formula; symmetry; case; theory; remark; result
hexagonal InScZr; P63/mmc; -; PBEsol; doubtful: the cells may differ in a second way, such as a distortion that only some of them made, so their differences needn't come from the stated change; density of states within about 0.2 eV of the Fermi level 1.391 states/eV per atom
tetragonal Mg2Pt; I4/mcm; -; PBEsol; doubtful; density of states within about 0.2 eV of the Fermi level 0.201 states/eV per atom
monoclinic Nb3Ti7; C2/m; (010) face, 9.2 Å thin film; r2SCAN; -; density of states within about 0.2 eV of the Fermi level 1.566 states/eV per atom
CaAuBi2; P4/nmm; (100) surface, 11.7 Å film; r2SCAN+SOC; -; density of states within about 0.2 eV of the Fermi level 0.511 states/eV per atom
monoclinic Ag6Mg5Y; P2/m; (001) face, 14.2 Å thin film; OFR2; -; density of states within about 0.2 eV of the Fermi level 0.420 states/eV per atom
Sb3Ti5; -; (101)-cut slab, ≈7 Å thick, Ti → Nb substitution at the outermost Ti sites; r2SCAN; -; density of states within about 0.2 eV of the Fermi level 0.810 states/eV per atom
hexagonal CNTaW; P-6m2; (11-20) face, 7.3 Å thin film; MGGAC; -; density of states within about 0.2 eV of the Fermi level 0.505 states/eV per atom
tetragonal CuGaY2; P4/mmm; (110) face, 7.3 Å thin film; r2SCAN; -; density of states within about 0.2 eV of the Fermi level 0.677 states/eV per atom
tetragonal Cu2Nb; I4/mmm; (100) face, 5.4 Å thin film; LDA; -; density of states within about 0.2 eV of the Fermi level 1.369 states/eV per atom
Cr4Ni; Fmmm; -; optB86b-vdW; -; density of states within about 0.2 eV of the Fermi level 0.913 states/eV per atom
hexagonal Al6Au3Sr2; P-62m; (10-10) face, 20.6 Å thin film; r2SCAN; -; density of states within about 0.2 eV of the Fermi level 0.438 states/eV per atom
FeGe2MnY; -; (100)-cut slab, approximately 8 Å thick; HSE06; -; "density of states within about 0.2 eV of the Fermi level 0.314 states/eV per atom; spin polarisation near the Fermi level 46.91 %; largest spin moment on one atom 3.785 μB"
monoclinic AsGa2Sb; P21; (100) face, 11.4 Å thin film; r2SCAN+D3(BJ); -; density of states within about 0.2 eV of the Fermi level 0.210 states/eV per atom
hexagonal AlBaCu2; P63/mmc; (10-10) face, 11.1 Å thin film; PBEsol; doubtful; density of states within about 0.2 eV of the Fermi level 0.512 states/eV per atom
orthorhombic AuBa2Cu; Amm2; (010) face, 11.3 Å thin film; PBEsol; doubtful; density of states within about 0.2 eV of the Fermi level 0.843 states/eV per atom
CuSn2; Fm-3m; (111) surface, 7.4 Å film; OFR2; doubtful; density of states within about 0.2 eV of the Fermi level 0.403 states/eV per atom